Crystal; Symmetry; System; Theory; Remark; ⁴⁷Ti isotropic hyperfine coupling constant [MHz]
rutile TiO2; P42/mnm; Al on Ti's site next to F on O's site, charge -1, spin 1/2, about C1 symmetry, nucleus: Ti with 6 O at 1.88 to 2.06 Å, 2.89 Å from the atom with the most spin; DD-PBE0 on HSE06 geometries; "hardly checked against measurements for such a metal; much of the isotropic part may be the PAW potential's error; the orbital term is left out, and may be large"; 2.42